We ran r2SCAN with spin–orbit coupling on conduction electrons in K2Au2P2Se6 (space group #12) and found that its Seebeck coefficient α for a doping density of 1e+18/cm³ at 600 K is -539 uV/K, its Seebeck coefficient α for a doping density of 1e+19/cm³ at 600 K is -343 uV/K, its Seebeck coefficient α for a doping density of 1e+20/cm³ at 600 K is -168 uV/K and its Seebeck coefficient α for a doping density of 1e+21/cm³ at 600 K is -53 uV/K. When holes in Ca2MgO3 (space group #71) is calculated with HSE06 with spin–orbit coupling, the Seebeck coefficient α for a doping density of 1e+18/cm³ at 600 K is 722 uV/K, the Seebeck coefficient α for a doping density of 1e+19/cm³ at 600 K is 524 uV/K, the Seebeck coefficient α for a doping density of 1e+20/cm³ at 600 K is 331 uV/K and the Seebeck coefficient α for a doping density of 1e+21/cm³ at 600 K is 165 uV/K. We ran r2SCAN with spin–orbit coupling on electrons in Ca5P3F (space group P63/mcm) (remark: The undoped crystal's own electrons and holes change the coefficient by 10 μV/K or more up to 10¹⁸ per cm³ at 900 K, and the second set's often at heavier doping and lower temperature too. Those values hang on the gap, and on giving electrons and holes the same relaxation time. r2SCAN usually makes a gap too narrow. HSE06 gives these bands a gap of 1.33 eV) and found that its Seebeck coefficient α for a doping density of 1e+18/cm³ at 600 K is -715 uV/K, its Seebeck coefficient α for a doping density of 1e+19/cm³ at 600 K is -516 uV/K, its Seebeck coefficient α for a doping density of 1e+20/cm³ at 600 K is -319 uV/K and its Seebeck coefficient α for a doping density of 1e+21/cm³ at 600 K is -135 uV/K. We ran r2SCAN with spin–orbit coupling on conduction electrons in melilite-type Sr2ZnGe2OS6 and found that its Seebeck coefficient α for a doping density of 1e+18/cm³ at 600 K is -454 uV/K, its Seebeck coefficient α for a doping density of 1e+19/cm³ at 600 K is -265 uV/K, its Seebeck coefficient α for a doping density of 1e+20/cm³ at 600 K is -131 uV/K and its Seebeck coefficient α for a doping density of 1e+21/cm³ at 600 K is -50 uV/K. When electrons in SrRh2Ga2 (space group Fddd) is calculated with HSE06 with spin–orbit coupling, the Seebeck coefficient α for a doping density of 1e+18/cm³ at 600 K is -76 uV/K, the Seebeck coefficient α for a doping density of 1e+19/cm³ at 600 K is -117 uV/K, the Seebeck coefficient α for a doping density of 1e+20/cm³ at 600 K is -244 uV/K and the Seebeck coefficient α for a doping density of 1e+21/cm³ at 600 K is -127 uV/K. When holes in keatite (SiO2) (space group P43212) is calculated with HSE06 with spin–orbit coupling (remark: The holes are so heavy that they may hop rather than move in bands, which the calculation assumes), the Seebeck coefficient α for a doping density of 1e+18/cm³ at 600 K is 812 uV/K, the Seebeck coefficient α for a doping density of 1e+19/cm³ at 600 K is 614 uV/K, the Seebeck coefficient α for a doping density of 1e+20/cm³ at 600 K is 416 uV/K and the Seebeck coefficient α for a doping density of 1e+21/cm³ at 600 K is 216 uV/K. When holes in BaCaZnSb2 (space group #36) is calculated with HSE06 with spin–orbit coupling, the Seebeck coefficient α for a doping density of 1e+18/cm³ at 600 K is 244 uV/K, the Seebeck coefficient α for a doping density of 1e+19/cm³ at 600 K is 274 uV/K and the Seebeck coefficient α for a doping density of 1e+20/cm³ at 600 K is 130 uV/K. When holes in Li2PtF6 (space group P42/mnm) is calculated with r2SCAN with spin–orbit coupling (remark: The holes are so heavy that they may hop rather than move in bands, which the calculation assumes), the Seebeck coefficient α for a doping density of 1e+18/cm³ at 600 K is 858 uV/K, the Seebeck coefficient α for a doping density of 1e+19/cm³ at 600 K is 659 uV/K, the Seebeck coefficient α for a doping density of 1e+20/cm³ at 600 K is 460 uV/K and the Seebeck coefficient α for a doping density of 1e+21/cm³ at 600 K is 259 uV/K. We ran r2SCAN with spin–orbit coupling on conduction electrons in AgHg2AlTe4 (space group #121) (remark: The undoped crystal's own electrons and holes change the coefficient by 10 μV/K or more up to 10¹⁸ per cm³ at 600 K and up to 10¹⁸ at 900 K, and the second set's often at heavier doping and lower temperature too. Those values hang on the gap, and on giving electrons and holes the same relaxation time. r2SCAN usually makes a gap too narrow. HSE06 gives these bands a gap of 0.74 eV) and found that its Seebeck coefficient α for a doping density of 1e+18/cm³ at 600 K is -221 uV/K and its Seebeck coefficient α for a doping density of 1e+19/cm³ at 600 K is -102 uV/K. When electrons in Ag2GaBO4 (space group I-4) is calculated with HSE06 with spin–orbit coupling, the Seebeck coefficient α for a doping density of 1e+18/cm³ at 600 K is -447 uV/K, the Seebeck coefficient α for a doping density of 1e+19/cm³ at 600 K is -253 uV/K and the Seebeck coefficient α for a doping density of 1e+20/cm³ at 600 K is -94 uV/K. We ran r2SCAN with spin–orbit coupling on holes in Ag8SF6 (space group #148) (remark: The undoped crystal's own electrons and holes change the coefficient by 10 μV/K or more up to 10¹⁸ per cm³ at 300 K, up to 10²⁰ at 600 K and up to 10²⁰ at 900 K, and the second set's often at heavier doping and lower temperature too. Those values, of which some even have their sign reversed, hang on the gap, and on giving electrons and holes the same relaxation time. r2SCAN usually makes a gap too narrow. HSE06 gives these bands a gap of 1.08 eV) and found that its Seebeck coefficient α for a doping density of 1e+18/cm³ at 600 K is -157 uV/K, its Seebeck coefficient α for a doping density of 1e+19/cm³ at 600 K is 74 uV/K, its Seebeck coefficient α for a doping density of 1e+20/cm³ at 600 K is 340 uV/K and its Seebeck coefficient α for a doping density of 1e+21/cm³ at 600 K is 162 uV/K. When conduction electrons in BiTeCl (space group #186) is calculated with r2SCAN with spin–orbit coupling (remark: The undoped crystal's own electrons and holes change the coefficient by 10 μV/K or more up to 10¹⁸ per cm³ at 900 K, and the second set's often at heavier doping and lower temperature too. Those values hang on the gap, and on giving electrons and holes the same relaxation time. r2SCAN usually makes a gap too narrow. HSE06 gives these bands a gap of 0.78 eV), the Seebeck coefficient α for a doping density of 1e+18/cm³ at 600 K is -429 uV/K, the Seebeck coefficient α for a doping density of 1e+19/cm³ at 600 K is -241 uV/K and the Seebeck coefficient α for a doping density of 1e+20/cm³ at 600 K is -98 uV/K.